Computed values

crystal; case; functional; remark; result
germanium-doped wurtzite Al0.67Sc0.33N (18.8% of the cation sites) with 6.25% compensating cation vacancies; σ = 0, monodomain, single SQS configuration, Al20Sc16Ge9N48; DFT-PBEsol; the same calculation in r2SCAN+rVV10 missed its lab check; "piezoelectric strain constant d33 26.0 pm/V; piezoelectric strain constant d31 -8.8 pm/V; piezoelectric strain constant d15 -2.6 pm/V; substrate-clamped piezoelectric response d33,f along c 15.17 pm/V"
ZrO2 (polar orthorhombic, No. 29) doped with Y and V on 3.12% and 3.12% of the cation sites respectively; zero external stress, one Zr30YVO64 SQS supercell, one domain, index 1 for the long axis and 3 for the polar axis, pointing along P relative to fluorite; DFT-PBEsol; not checked against measurements; "piezoelectric strain constant d33 -2.4 pm/V; piezoelectric strain constant d31 -5.1 pm/V; piezoelectric strain constant d32 -3.3 pm/V; piezoelectric strain constant d15 -5.4 pm/V; piezoelectric strain constant d24 10.6 pm/V; substrate-clamped piezoelectric response d33,f along c -4.87 pm/V"
wurtzite-type GaN with dysprosium substituted on 16.7% of the cation sites; σ = 0, monodomain, single SQS configuration, Ga40Dy8N48; DFT-PBEsol; the same calculation in r2SCAN+rVV10 missed its lab check; "piezoelectric strain constant d33 7.3 pm/V; piezoelectric strain constant d31 -3.3 pm/V; piezoelectric strain constant d15 -4.4 pm/V; substrate-clamped piezoelectric response d33,f along c 4.61 pm/V"
polar orthorhombic (Pca21) HfO2 with 50% Zr on the cation sites, the dopants filling adjacent cation planes in turn, normal to the b axis; zero stress, Hf16Zr16O64 supercell, single domain, axis 1 ∥ long axis, axis 3 ∥ P (fluorite reference); DFT-r2SCAN; not checked against measurements; "piezoelectric strain constant d33 -1.8 pm/V; piezoelectric strain constant d31 -3.7 pm/V; piezoelectric strain constant d32 -2.2 pm/V; piezoelectric strain constant d15 -3.3 pm/V; piezoelectric strain constant d24 7.4 pm/V; substrate-clamped piezoelectric response d33,f along c -3.50 pm/V"
wurtzite AlN with In on 4.17% of the cation sites and Lu on 4.17% of the cation sites; stress-free, one quasi-random Al44In2Lu2N48 cell, single domain; DFT-PBEsol; the same calculation in r2SCAN+rVV10 missed its lab check; "piezoelectric strain constant d33 7.0 pm/V; piezoelectric strain constant d31 -2.9 pm/V; piezoelectric strain constant d15 -3.4 pm/V; substrate-clamped piezoelectric response d33,f along c 5.00 pm/V"
polar orthorhombic HfO2 (No. 29) with Al on 12.5% of cation sites, filling adjacent cation planes perpendicular to the b axis one after another, and compensating vacancies on 3.12% of O sites; zero stress, Hf28Al4O62 supercell, single domain, axis 1 ∥ long axis, axis 3 ∥ P (fluorite reference); DFT-r2SCAN; not checked against measurements; "piezoelectric strain constant d33 -2.5 pm/V; piezoelectric strain constant d31 -3.6 pm/V; piezoelectric strain constant d32 -1.3 pm/V; piezoelectric strain constant d15 -6.5 pm/V; piezoelectric strain constant d24 4.8 pm/V; substrate-clamped piezoelectric response d33,f along c -3.97 pm/V"
Sr-doped polar orthorhombic Hf0.5Zr0.5O2 (Pca2₁) with Sr on 9.38% of cation sites and charge-compensating vacancies on 4.69% of O sites; zero external stress, one Zr15Hf14Sr3O61 SQS supercell, one domain, index 1 for the long axis and 3 for the polar axis, pointing along P relative to fluorite; DFT-HSE06; not checked against measurements; "piezoelectric strain constant d33 -2.2 pm/V; piezoelectric strain constant d31 -1.7 pm/V; piezoelectric strain constant d32 -2.4 pm/V; piezoelectric strain constant d15 1.3 pm/V; piezoelectric strain constant d24 7.4 pm/V; substrate-clamped piezoelectric response d33,f along c -3.44 pm/V"
wz-AlN:Li,Hf with 12.5% Li and 25% Hf as percentages of all cation sites; σ = 0, monodomain, single SQS configuration, Al30Hf12Li6N48; DFT-PBEsol; the same calculation in r2SCAN+rVV10 missed its lab check; "piezoelectric strain constant d33 63.4 pm/V; piezoelectric strain constant d31 -21.4 pm/V; piezoelectric strain constant d15 -1.9 pm/V; substrate-clamped piezoelectric response d33,f along c 25.71 pm/V"